{"compound": "Ba4Zr2SnTeO12", "space_group": "R3", "method": "r2SCAN with independent particles and HSE06's gap, at long wavelengths", "Δn(ω→0) in the IPA": 0.025, "zero-frequency IPA refractive index n(0)": 2.16}
{"compound": "Cd11Ge2Te11", "space_group": "Pmm2", "method": "r2SCAN+rVV10 with independent particles and HSE06's gap, at long wavelengths", "Δn(ω→0) in the IPA": 0.055, "zero-frequency IPA refractive index n(0)": 2.89}
{"compound": "Ba2ZrO3(TeO3)", "space_group": "Cm", "method": "r2SCAN with independent particles and HSE06's gap, at long wavelengths", "Δn(ω→0) in the IPA": 0.060, "zero-frequency IPA refractive index n(0)": 2.13}
{"compound": "zinc blende GeSi", "method": "an independent-particle absorption spectrum (r2SCAN, shifted to HSE06's gap)", "Δn(ω→0) in the IPA": 0.000, "difference in optical absorption threshold between polarizations [eV]": 0.00, "zero-frequency IPA refractive index n(0)": 3.42, "high-frequency dielectric constant ε_∞ in the independent-particle approximation": 11.72, "theoretical offset of the absorption edge above E_g [eV]": 1.87}